Computed values

1. Mg4Ca3Ge4 in C2/m, Sb_{Ge} center (6-fold site), site fraction 1/12: HSE06 DOS near EF (about ±0.4 eV) 0.134 states/eV per atom
2. Pt8Sc4Y3La in I4/mmm: r2SCAN DOS near EF (about ±0.4 eV) 0.566 states/eV per atom
3. ZnCoRhMn in F-43m: r2SCAN DOS near EF (about ±0.4 eV) 0.883 states/eV per atom, spin polarisation near the Fermi level -31.31 %, maximum spin magnetic moment on a single atom 3.646 Bohr magnetons
4. CoLa2Ge2 in C2/m: BEEF-vdW DOS near EF (about ±0.4 eV) 0.846 states/eV per atom
5. ZnNbTi2 in I4/mmm, Ti_{Zn} (q = 0) center, 36 atoms per supercell: HSE06 DOS near EF (about ±0.4 eV) 0.758 states/eV per atom
6. Rh4TiLa2Si3 in C222, Pb_{Si} center (4-fold site), site fraction 1/9: rev-vdW-DF2 DOS near EF (about ±0.4 eV) 0.681 states/eV per atom
7. W6Mo2Nb2Ta in Cm: r2SCAN DOS near EF (about ±0.4 eV) 0.425 states/eV per atom, mixing energy relative to TaNb2W8 and TaNb2Mo8 in the C2/m structure -2.897 meV atom⁻¹
8. B2 AlPd, Pb_{Al} center, site fraction 1/16: LDA DOS near EF (about ±0.4 eV) 0.343 states/eV per atom
9. Nb3Si2 in P4/mbm, Sc_{Nb} center (6-fold site), site fraction 1/18: PBEsol DOS near EF (about ±0.4 eV) 0.553 states/eV per atom
10. Co5Hf in F-43m: vdW-DF DOS near EF (about ±0.4 eV) 1.372 states/eV per atom, spin polarisation near the Fermi level -67.10 %, maximum spin magnetic moment on a single atom 1.569 Bohr magnetons
11. La6Sb2AsTe3 in P-1, K_{La} center (next to 2 As, 1 Sb and 3 Te), site fraction 1/18: PBEsol DOS near EF (about ±0.4 eV) 0.399 states/eV per atom
12. Ni3Cu3Sc5Mg in Imm2: r²SCAN+rVV10 DOS near EF (about ±0.4 eV) 0.624 states/eV per atom
13. Ni2Co2Ge3Si5 in Cm: r2SCAN DOS near EF (about ±0.4 eV) 0.221 states/eV per atom
14. HfIrAl5 in P4/mmm, Nb substituting for Hf, 1 in 4: HSE06 DOS near EF (about ±0.4 eV) 0.295 states/eV per atom
15. MoPt2-type Pt2W, Fe_{Pt} center, site fraction 1/18: PBEsol DOS near EF (about ±0.4 eV) 0.568 states/eV per atom, spin polarisation near the Fermi level -8.85 %, total magnetic moment per cell 1.418 Bohr magnetons, maximum spin magnetic moment on a single atom 1.761 Bohr magnetons
16. Al3CoRu2 in Fmmm, Zn_{Al} center (next to 2 Co and 6 Ru), site fraction 1/12: r²SCAN+rVV10+SOC DOS near EF (about ±0.4 eV) 0.657 states/eV per atom
17. Nb2VSi2 in P4/mbm, neutral Si vacancy, 30-atom cell: optB88-vdW DOS near EF (about ±0.4 eV) 0.658 states/eV per atom
18. MoWZr2C4 in P2/m, W_{Mo} (q = 0) center, 32 atoms per supercell: r²SCAN+D3(BJ) DOS near EF (about ±0.4 eV) 0.285 states/eV per atom
19. V3Mo3B4 in C2, Zr substituting for V (12-fold site), 1 in 9: HLE17 DOS near EF (about ±0.4 eV) 0.490 states/eV per atom
20. OsThSi3 in I4mm: r2SCAN DOS near EF (about ±0.4 eV) 0.335 states/eV per atom
21. Ir2Si in Pnma, Sb_{Si} center, site fraction 1/8: PBEsol DOS near EF (about ±0.4 eV) 0.513 states/eV per atom
22. ordered Ge2.5Si4.5C in Pmm2: PBEsol DOS near EF (about ±0.4 eV) 0.063 states/eV per atom
23. Pd5Pt in P-6m2, Ag_{Pd} center (site 2 of 3), site fraction 1/45: r²SCAN+rVV10 DOS near EF (about ±0.4 eV) 1.741 states/eV per atom
24. HfSbS4, F substituting for S (next to 2 Hf and 1 Sb) in a sheet, 1 in 24: PBEsol DOS near EF (about ±0.4 eV) 0.249 states/eV per atom
25. FeNb3Zr2 in R-3m, Ru_{Fe} center, site fraction 1/4: vdW-DF-C09 DOS near EF (about ±0.4 eV) 0.944 states/eV per atom
26. TaHfSe in P4/nmm, Mo_{Ta} center, site fraction 1/8: rVV10 DOS near EF (about ±0.4 eV) 0.559 states/eV per atom
27. LaCu2Zn2 in I4/mmm: MS1 DOS near EF (about ±0.4 eV) 0.618 states/eV per atom
28. Ru6YAs4 in P-6m2: r²SCAN+SOC DOS near EF (about ±0.4 eV) 0.512 states/eV per atom
29. Ru2ZrSi2 in I4/mmm: optB88-vdW DOS near EF (about ±0.4 eV) 0.436 states/eV per atom
30. ordered Ba0.5Ca0.5Au in P4/mmm: HISS DOS near EF (about ±0.4 eV) 0.562 states/eV per atom
31. 1T-TiTe2 in P-3m1, Ge_{Ti} center, 5.56% Ge-doped: LDA DOS near EF (about ±0.4 eV) 0.525 states/eV per atom
32. Pt2Ni4Al5Ga in I4mm, close pair: PBEsol DOS near EF (about ±0.4 eV) 0.409 states/eV per atom, energy of the pair relative to the two isolated defects 0.171 eV